Computed values

Calculations on the (001) surface of Pb2STe [C2/m] (7.2 Å film) with DFT-HSE06 yield an electron affinity of 3.78 eV.

With r²SCAN+D3(BJ)-ATM, we obtain for neutral antisite Cd on the Hg sublattice (CdHg) in monoclinic HgCd₂Se₃ [P2₁] (24-atom cell, μi = μi(pure element)) (remark: doubtful: it includes the strain energy of another functional's geometry) a formation energy of -1.01 eV.

Calculations on cubic MoW₂Nb [Fm-3m] with MACE-MPA-0 (machine-learned potential) yield a volume of 16.4 Å³ per atom.

With DFT-HSE06, we obtain for the cubic SnRa₂ (111) surface [Fm-3m] (9.8 Å slab) an ionization potential of 2.23 eV.

Calculations on the monoclinic Ca₂N₂S (010) surface [C2/c] (3.9 Å slab) with DFT-HSE06 yield an ionization potential of 3.24 eV.

Calculations on orthorhombic ordered Na₀.₁₂₅Li₀.₈₇₅O [Imm2] with DFT-r2SCAN yield a calculated band gap of 3.65 eV.

With MS1, we obtain for a neutral Hf monovacancy (VHf) (site 2 of 5) in triclinic Hf₈C₃N₃ [P-1] (supercell of 28 atoms) a density of states within about 0.4 eV of the Fermi level of 0.358 states/eV per atom.

Calculations on a neutral Ta monovacancy (VTa) in tetragonal TaTi₂Ge₂ [P4/mbm] (supercell of 30 atoms) with TASK yield a density of states within about 0.4 eV of the Fermi level of 0.515 states/eV per atom.

With BEEF-vdW, we obtain for the orthorhombic Cd₂MgSSe₂ (100) surface [Cmc2₁] (18.9 Å slab) a calculated smallest direct gap of 1.838 eV.

Calculations on cubic AlFeMnNb [F-43m] with DFT (LDA) yield a net magnetic moment of 0.22 μB per atom.

Calculations on a Pb substitutional (PbCo) in β-Co (substitution level 1/27) with DFT-r2SCAN yield a density of states within about 0.4 eV of the Fermi level of 0.786 states/eV per atom, a spin polarisation near the Fermi level of -70.07 % and a largest spin moment on one atom of 1.872 μB.

With DFT-PBEsol, we obtain for triclinic VAg₂BaSeS₃ [P1] a density of 5.197 g/cm³, a mean distance to the nearest neighbour of 2.407 Å, a lattice constant a of 6.173 Å, a lattice constant b of 6.283 Å, a lattice constant c of 6.284 Å and a mean distance from S to its 3 nearest neighbours of 2.486 Å.

Calculations on a neutral Mo-on-V antisite in Ti2VMo5 [I4/mmm] (32-atom cell, from the pure elements) with DFT-HSE06 (remark: doubtful: it includes the strain energy of another functional's geometry) yield a formation energy of -0.26 eV.

Calculations on monoclinic Al₂Pd₆Pt₃Ni₅ [C2] with DFT-r2SCAN yield a volume of 13.5 Å³ per atom.

With DFT-r2SCAN, we obtain for rhombohedral Al₄NiLaGe₂ [R-3m] a lattice constant a of 4.123 Å, a lattice constant c of 31.77 Å, a density of 4.801 g/cm³, a mean distance to the nearest neighbour of 2.539 Å and a shortest distance between two atoms of 2.384 Å.

With DFT-PBEsol, we obtain for a (100) film of Ti2Pd2Ag (about 15 Å thick (on the ordered crystal's own axes)) (remark: doubtful: the cells may be in different spin or electronic states, so their differences needn't come from the stated change) a density of states within about 0.2 eV of the Fermi level of 1.139 states/eV per atom.

With DFT-HSE06, we obtain for a substitutional W impurity at the Pt site (WPt) in fluorite-type Al₂Pt [Fm-3m] (substitution level 1/8) a substitution energy of 5.62 eV.

Calculations on the tetragonal NiZnLaGe₂ (100) surface [I-4m2] (4.1 Å slab) with DFT (LDA) (remark: doubtful: it includes the strain energy of another functional's geometry) yield a surface energy of 1.42 J/m².

Calculations on monoclinic PbY₂Te₄ [C2/m] with DFT-PBEsol yield a shortest distance between two atoms of 3.005 Å.

With DFT-r2SCAN, we obtain for a substitutional Br impurity at the Te site (Br(Te)) (next to 1 V and 2 Zr) in a sheet of VZrTe₄ (substitution level 1/24) (remark: doubtful) a net spin moment of the cell of 9.445 μB.

With r²SCAN+rVV10, we obtain for a substitutional As impurity at the Se site (AsSe) (site 3 of 3) in trigonal Zn₄Mg₄S₅Se₃ [P3m1] (substitution level 1/9) a net spin moment of the cell of 1 μB and a largest spin moment on one atom of 0.398 μB.

Calculations on the monoclinic IrCs₄O₄ (010) surface [C2/m] (6.7 Å slab) with DFT-HSE06 yield a net magnetic moment of 0.33 μB per atom.

With WC, we obtain for a (110) surface slab of FeNi (approximately 9 Å thick, {100} in cubic notation) a work function of 4.70 eV.

With DFT-r2SCAN, we obtain for the cubic MoNaF₆ (001) surface [Fm-3m] (8.3 Å slab) a largest spin moment on one atom of 0.845 μB.

With DFT-PBEsol, we obtain for orthorhombic Pt₂CoW [Cmcm] a reflectance at 589 nm of 62.53 %, a refractive index at 589 nm of 4.767, an extinction coefficient at 589 nm of 4.199, a refractive index at 193 nm of 1.377 and an extinction coefficient at 193 nm of 2.258.

With DFT-HSE06, we obtain for Ag4Ga4Se7S [P1] a formation energy of -0.58 eV per atom.

With DFT (LDA), we obtain for a free-standing 2D crystal of trigonal AgScP₂Se₆ [P-31c] (2-layer stack) a calculated band gap of 1.62 eV.

Calculations on Sc4Pd2AuGa [R-3m] with PET-OMat-S (machine-learned potential) yield a shear modulus (Hill average) of 28.00 GPa, a Young's modulus (Hill average) of 76.63 GPa, an elastic constant C11 of 142.3 GPa, an elastic constant C12 of 81.82 GPa, an elastic constant C13 of 70.20 GPa and an elastic constant C33 of 144.8 GPa.

With rVV10, we obtain for a free-standing 2D crystal of orthorhombic SiSe [Cmc2₁] (2-layer stack) an electron affinity of 4.22 eV.

With DFT-HSE06, we obtain for the trigonal ThNa₂P₂ (10-11) surface [P-3m1] (10.1 Å slab) an ionization potential of 3.83 eV.

Calculations on the (001) surface of Na4InBr5 [I4/m] (12.2 Å film) with DFT-r2SCAN yield a calculated band gap of 3.74 eV.

Calculations on a substitutional Ag impurity at the Cu site (AgCu) in tetragonal CuAuCa₂ [P4/mmm] (substitution level 1/8) with DFT-r2SCAN yield a density of states within about 0.4 eV of the Fermi level of 0.619 states/eV per atom.